cubic Bi$_3$Cu$_4$In$_4$Sb [#215]
functional: r2SCAN
energy of mixing from InCuSb and InCuBi in the F-43m structure: -0.100 meV/atom